Simulation summary

Q: What does Boltzmann equation in r2SCAN give for cubic Cd1 S4 Sc2 in Fd-3m, no. 227?
A: The relative coherence contribution to the lattice thermal conductivity at 300 K (BTE, r2SCAN) is 5.11 %, the max/min LTC anisotropy at 300 K (DFT-r2SCAN + BTE) is 1.00, the 300 K lattice thermal conductivity (LTC) in the lowest-κ direction from r2SCAN Boltzmann transport calculations is 6.74 W m⁻¹ K⁻¹, the ⟨Γ/ω⟩ (phonon BTE, r2SCAN, 300 K) is 1.52 % and the average lattice thermal conductivity at 300 K (r2SCAN) is 6.7 W m⁻¹ K⁻¹.

Q: What does Boltzmann equation in r2SCAN give for wolframite-type InNbO4?
A: The relative coherence contribution to the lattice thermal conductivity at 300 K (BTE, r2SCAN) is 3.94 %, the max/min LTC anisotropy at 300 K (DFT-r2SCAN + BTE) is 1.81, the 300 K lattice thermal conductivity (LTC) in the lowest-κ direction from r2SCAN Boltzmann transport calculations is 6.84 W m⁻¹ K⁻¹, the r2SCAN average phonon linewidth-to-frequency ratio at 300 K is 1.7 % and the average lattice thermal conductivity at 300 K (r2SCAN) is 9.78 W m⁻¹ K⁻¹.

Q: What does Boltzmann equation in r2SCAN give for CuGaTeS in Cc?
A: The relative coherence contribution to the lattice thermal conductivity at 300 K (BTE, r2SCAN) is 0.96 %, the max/min LTC anisotropy at 300 K (DFT-r2SCAN + BTE) is 1.27, the 300 K lattice thermal conductivity (LTC) in the lowest-κ direction from r2SCAN Boltzmann transport calculations is 7.06 W m⁻¹ K⁻¹, the ⟨Γ/ω⟩ (phonon BTE, r2SCAN, 300 K) is 1.85 % and the average lattice thermal conductivity at 300 K (r2SCAN) is 8.02 W m⁻¹ K⁻¹.

Q: What does Boltzmann equation in r2SCAN give for monoclinic Ca2 O8 Ti3 in C2/m, no. 12?
A: The relative coherence contribution to the lattice thermal conductivity at 300 K (BTE, r2SCAN) is 25.05 %, the max/min LTC anisotropy at 300 K (DFT-r2SCAN + BTE) is 1.31, the 300 K lattice thermal conductivity (LTC) in the lowest-κ direction from r2SCAN Boltzmann transport calculations is 2.79 W m⁻¹ K⁻¹, the ⟨Γ/ω⟩ (phonon BTE, r2SCAN, 300 K) is 7.22 % and the average lattice thermal conductivity at 300 K (r2SCAN) is 3.19 W m⁻¹ K⁻¹.

Task: estimate the Boltzmann equation in r2SCAN result for tetragonal Cd1 Mg2 Se4 Zn1 in I-42m, no. 121.
Answer: relative coherence contribution to the lattice thermal conductivity at 300 K (BTE, r2SCAN) 1.00 %, max/min LTC anisotropy at 300 K (DFT-r2SCAN + BTE) 1.23, 300 K lattice thermal conductivity (LTC) in the lowest-κ direction from r2SCAN Boltzmann transport calculations 6.60 W m⁻¹ K⁻¹, ⟨Γ/ω⟩ (phonon BTE, r2SCAN, 300 K) 0.90 % and average lattice thermal conductivity at 300 K (r2SCAN) 7.6 W m⁻¹ K⁻¹

Task: estimate the Boltzmann equation in r2SCAN+rVV10 result for tetragonal In2 Pb1 Te1 in I-42d, no. 122.
Answer: relative coherence contribution to the lattice thermal conductivity at 300 K (BTE, r2SCAN) 6.59 % and ⟨Γ/ω⟩ (phonon BTE, r2SCAN, 300 K) 3.25 %

Task: estimate the Boltzmann equation in r2SCAN result for monoclinic Al2 Cu2 S3 Se1 in C2, no. 5.
Answer: relative coherence contribution to the lattice thermal conductivity at 300 K (BTE, r2SCAN) 1.90 %, max/min LTC anisotropy at 300 K (DFT-r2SCAN + BTE) 1.09, 300 K lattice thermal conductivity (LTC) in the lowest-κ direction from r2SCAN Boltzmann transport calculations 5.76 W m⁻¹ K⁻¹, ⟨Γ/ω⟩ (phonon BTE, r2SCAN, 300 K) 2.47 % and directionally averaged lattice thermal conductivity κL at 300 K from the r2SCAN phonon BTE 6.07 W m⁻¹ K⁻¹

Q: What does Boltzmann equation in r2SCAN+rVV10 give for orthorhombic Bi2Se3 in Pnma, no. 62?
A: The relative coherence contribution to the lattice thermal conductivity at 300 K (BTE, r2SCAN) is 18.10 %, the ⟨Γ/ω⟩ (phonon BTE, r2SCAN, 300 K) is 3.76 % and the directionally averaged lattice thermal conductivity κL at 300 K from the r2SCAN phonon BTE is 0.92 W m⁻¹ K⁻¹.
When Bi2Se3 (tetradymite, R-3m) is measured, the thermal conductivity is 2.4 W/(m K) (300 K).